Simulation summary

With PET-OMat-S (machine-learned potential), we obtain for HfBC [P6₃/mmc] a formation energy per atom of -0.3 eV atom⁻¹.